Ge8 S1 Se7 (space group Cm, #8), point defect Bi_Se (site 1 of 5), 1/14 substitution by rVV10 => ΔE_sub 1.85 eV